formula; symmetry; system; functional; remark; result
Cu5Sn2S7; C2; r2SCAN structure, axes b < c < a; HSE06 + Boltzmann transport with a constant relaxation time; the same calculation in r2SCAN missed its lab check on Hall coefficients for a constant mean free path; directionally averaged low-field Hall coefficient R0 at T = 295 K 14.6 ×10⁻¹⁰ m³/C
Rb₂Sb₄Zn₅; Cmcm; r2SCAN structure, axes b < a < c; LAK + Boltzmann transport with a constant relaxation time; "the same calculation in r2SCAN missed its lab check on Hall coefficients for a constant mean free path; without dispersion, so weakly bound layers or chains may lie too far apart; its Fermi surface is small, so slight doping could change this greatly; it has a gap, or nearly one, in some functional, so may be no metal; a component's sign depends on the scattering that is assumed; so anisotropic that a polycrystal's value can lie far from the mean"; "ordinary RH at 295 K (H ∥ a, low-field limit, negative if electron-like) -4980 ×10⁻¹⁰ m³/C; normal Hall coefficient at 295 K (low field along b, negative for n-type conduction) -3640 ×10⁻¹⁰ m³/C; RH (ordinary, B → 0, B ∥ c, T = 295 K, negative if electron-like) -3200 ×10⁻¹⁰ m³/C; directionally averaged low-field Hall coefficient R0 at T = 295 K -3940 ×10⁻¹⁰ m³/C"
L12 TiPd3; Pm-3m; r2SCAN structure; PBEsol + Boltzmann transport with a constant relaxation time; "the same calculation in r2SCAN missed its lab check on Hall coefficients for a constant mean free path; the mean Hall coefficient's sign depends on the scattering that is assumed"; normal Hall coefficient at 295 K (low field, negative for n-type conduction) 14.6 ×10⁻¹⁰ m³/C
Cu₂S₂Tl; I4/mmm; r2SCAN structure; PBEsol + Boltzmann transport with a constant mean free path; "the same calculation in r2SCAN missed its lab check; so anisotropic that a polycrystal's value can lie far from the mean"; "ordinary RH at 295 K (H ∥ a, low-field limit, negative if electron-like) 3.64 ×10⁻¹⁰ m³/C; RH (ordinary, B → 0, B ∥ c, T = 295 K, negative if electron-like) 4.19 ×10⁻¹⁰ m³/C; directionally averaged low-field Hall coefficient R0 at T = 295 K 3.82 ×10⁻¹⁰ m³/C"
HfNi₂Sb; P6₃/mmc; r2SCAN structure; LAK + Boltzmann transport with a constant mean free path; "the same calculation in r2SCAN missed its lab check; so anisotropic that a polycrystal's value can lie far from the mean"; "ordinary RH at 295 K (H ∥ a, low-field limit, negative if electron-like) 2.91 ×10⁻¹⁰ m³/C; RH (ordinary, B → 0, B ∥ c, T = 295 K, negative if electron-like) 5.00 ×10⁻¹⁰ m³/C; directionally averaged low-field Hall coefficient R0 at T = 295 K 3.61 ×10⁻¹⁰ m³/C"
CsCl-type LiTl; -; r2SCAN structure; LAK + Boltzmann transport with a constant mean free path; the same calculation in r2SCAN missed its lab check; normal Hall coefficient at 295 K (low field, negative for n-type conduction) -0.132 ×10⁻¹⁰ m³/C
Heusler Rh2CuSn; Fm-3m; r2SCAN structure; HSE06 + Boltzmann transport with a constant relaxation time; the same calculation in r2SCAN missed its lab check on Hall coefficients for a constant mean free path; normal Hall coefficient at 295 K (low field, negative for n-type conduction) 3.19 ×10⁻¹⁰ m³/C
rock-salt PSc; -; r2SCAN structure; HSE06 + Boltzmann transport with a constant relaxation time; "the same calculation in r2SCAN missed its lab check on Hall coefficients for a constant mean free path; the mean Hall coefficient's sign depends on the scattering that is assumed"; normal Hall coefficient at 295 K (low field, negative for n-type conduction) 0.375 ×10⁻¹⁰ m³/C
Ag₂Sc; I4/mmm; -; PBEsol + Boltzmann transport with electron-phonon scattering; the same calculation in r2SCAN missed its lab check on Hall coefficients for a constant mean free path; "ordinary RH at 295 K (H ∥ a, low-field limit, negative if electron-like) -2.28 ×10⁻¹⁰ m³/C; RH (ordinary, B → 0, B ∥ c, T = 295 K, negative if electron-like) 1.68 ×10⁻¹⁰ m³/C; directionally averaged low-field Hall coefficient R0 at T = 295 K -0.962 ×10⁻¹⁰ m³/C; Hall mobility μH limited by electron-phonon scattering (T = 295 K, from orientationally averaged quantities) 11 cm²/(V s)"
B₂LaRh₃; P6/mmm; r2SCAN structure; HSE06 + Boltzmann transport with a constant relaxation time; "the same calculation in r2SCAN missed its lab check on Hall coefficients for a constant mean free path; so anisotropic that a polycrystal's value can lie far from the mean"; "ordinary RH at 295 K (H ∥ a, low-field limit, negative if electron-like) 2.86 ×10⁻¹⁰ m³/C; RH (ordinary, B → 0, B ∥ c, T = 295 K, negative if electron-like) 11.4 ×10⁻¹⁰ m³/C; directionally averaged low-field Hall coefficient R0 at T = 295 K 5.71 ×10⁻¹⁰ m³/C"
AgSbTe2; P4/mmm; r2SCAN structure; HSE06 + Boltzmann transport with a constant mean free path; "the same calculation in r2SCAN missed its lab check; without dispersion, so weakly bound layers or chains may lie too far apart; the lattice has imaginary phonons at 295 K in one or more functionals; the mean Hall coefficient's sign depends on the scattering that is assumed; may not be converged"; "ordinary RH at 295 K (H ∥ a, low-field limit, negative if electron-like) 1.34 ×10⁻¹⁰ m³/C; RH (ordinary, B → 0, B ∥ c, T = 295 K, negative if electron-like) 1.57 ×10⁻¹⁰ m³/C; directionally averaged low-field Hall coefficient R0 at T = 295 K 1.42 ×10⁻¹⁰ m³/C"
L21 CuNi₂Sb; -; r2SCAN structure; r2SCAN + Boltzmann transport with a constant mean free path; "this method missed its lab check; the lattice has imaginary phonons at 295 K in one or more functionals"; normal Hall coefficient at 295 K (low field, negative for n-type conduction) 0.563 ×10⁻¹⁰ m³/C
PtPb3Bi; P42/mnm; r2SCAN structure; r2SCAN + Boltzmann transport with a constant mean free path; "this method missed its lab check; without dispersion, so weakly bound layers or chains may lie too far apart; the mean Hall coefficient's sign depends on the scattering that is assumed; the bands' parts of the mean Hall coefficient nearly cancel, so unequal scattering could change even its sign"; "ordinary RH at 295 K (H ∥ a, low-field limit, negative if electron-like) 1.40 ×10⁻¹⁰ m³/C; RH (ordinary, B → 0, B ∥ c, T = 295 K, negative if electron-like) -2.36 ×10⁻¹⁰ m³/C; directionally averaged low-field Hall coefficient R0 at T = 295 K 0.145 ×10⁻¹⁰ m³/C"
CsCl-type YTl; Pm-3m; -; PBEsol + Boltzmann transport with electron-phonon scattering; the same calculation in r2SCAN missed its lab check on Hall coefficients for a constant mean free path; "normal Hall coefficient at 295 K (low field, negative for n-type conduction) -7.14 ×10⁻¹⁰ m³/C; lattice-scattering-limited Hall mobility at 295 K 20 cm²/(V s)"
CPbSc₃; Pm3̄m; r2SCAN structure; r2SCAN with spin–orbit coupling + Boltzmann transport with a constant relaxation time; the same calculation in r2SCAN missed its lab check on Hall coefficients for a constant mean free path; normal Hall coefficient at 295 K (low field, negative for n-type conduction) -4.30 ×10⁻¹⁰ m³/C
BaRu4Sb12; Im-3; r2SCAN structure; PBEsol + Boltzmann transport with a constant relaxation time; "the same calculation in r2SCAN missed its lab check on Hall coefficients for a constant mean free path; the mean Hall coefficient's sign depends on the scattering that is assumed"; normal Hall coefficient at 295 K (low field, negative for n-type conduction) -1.00 ×10⁻¹⁰ m³/C
CsCl-type LuPd; Pm3̄m; r2SCAN structure; r2SCAN + Boltzmann transport with a constant relaxation time; this method missed its lab check on Hall coefficients for a constant mean free path; normal Hall coefficient at 295 K (low field, negative for n-type conduction) -0.693 ×10⁻¹⁰ m³/C
Bi₂Nb₃S₆; P6₃/mcm; r2SCAN structure; HSE06 + Boltzmann transport with a constant relaxation time; the same calculation in r2SCAN missed its lab check on Hall coefficients for a constant mean free path; "ordinary RH at 295 K (H ∥ a, low-field limit, negative if electron-like) 10.5 ×10⁻¹⁰ m³/C; RH (ordinary, B → 0, B ∥ c, T = 295 K, negative if electron-like) 34.9 ×10⁻¹⁰ m³/C; directionally averaged low-field Hall coefficient R0 at T = 295 K 18.6 ×10⁻¹⁰ m³/C"
full-Heusler Ni₂SnTi; -; r2SCAN structure; r2SCAN with spin–orbit coupling + Boltzmann transport with a constant relaxation time; "the same calculation in r2SCAN missed its lab check on Hall coefficients for a constant mean free path; the lattice has imaginary phonons at 295 K in one or more functionals"; normal Hall coefficient at 295 K (low field, negative for n-type conduction) 1.82 ×10⁻¹⁰ m³/C
LuSn₂Zn; P4/nmm; r2SCAN structure; LAK + Boltzmann transport with a constant mean free path; the same calculation in r2SCAN missed its lab check; "ordinary RH at 295 K (H ∥ a, low-field limit, negative if electron-like) 3.16 ×10⁻¹⁰ m³/C; RH (ordinary, B → 0, B ∥ c, T = 295 K, negative if electron-like) 2.08 ×10⁻¹⁰ m³/C; directionally averaged low-field Hall coefficient R0 at T = 295 K 2.80 ×10⁻¹⁰ m³/C"
B₂BaRh₂; I4/mmm; r2SCAN structure; LAK + Boltzmann transport with a constant mean free path; "the same calculation in r2SCAN missed its lab check; the mean Hall coefficient's sign depends on the scattering that is assumed"; "ordinary RH at 295 K (H ∥ a, low-field limit, negative if electron-like) -7.51 ×10⁻¹⁰ m³/C; RH (ordinary, B → 0, B ∥ c, T = 295 K, negative if electron-like) 17.8 ×10⁻¹⁰ m³/C; directionally averaged low-field Hall coefficient R0 at T = 295 K 0.937 ×10⁻¹⁰ m³/C"
Cl₆NSc₄; Pbam; r2SCAN structure, axes c < a < b; LAK + Boltzmann transport with a constant relaxation time; "the same calculation in r2SCAN missed its lab check on Hall coefficients for a constant mean free path; so anisotropic that a polycrystal's value can lie far from the mean; numerically unsure, as it hardly conducts in one direction"; "ordinary RH at 295 K (H ∥ a, low-field limit, negative if electron-like) -24.8 ×10⁻¹⁰ m³/C; normal Hall coefficient at 295 K (low field along b, negative for n-type conduction) -24.7 ×10⁻¹⁰ m³/C; RH (ordinary, B → 0, B ∥ c, T = 295 K, negative if electron-like) 97.6 ×10⁻¹⁰ m³/C; directionally averaged low-field Hall coefficient R0 at T = 295 K 16.0 ×10⁻¹⁰ m³/C"
Al₃Zr₄; P6/mmm; r2SCAN structure; HSE06 + Boltzmann transport with a constant relaxation time; "the same calculation in r2SCAN missed its lab check on Hall coefficients for a constant mean free path; may not be converged"; "ordinary RH at 295 K (H ∥ a, low-field limit, negative if electron-like) 0.597 ×10⁻¹⁰ m³/C; RH (ordinary, B → 0, B ∥ c, T = 295 K, negative if electron-like) 6.29 ×10⁻¹⁰ m³/C; directionally averaged low-field Hall coefficient R0 at T = 295 K 2.50 ×10⁻¹⁰ m³/C"
Ni13Ga9; C2/m; r2SCAN structure, axes b < c < a; HSE06 + Boltzmann transport with a constant mean free path; the same calculation in r2SCAN missed its lab check; directionally averaged low-field Hall coefficient R0 at T = 295 K -0.240 ×10⁻¹⁰ m³/C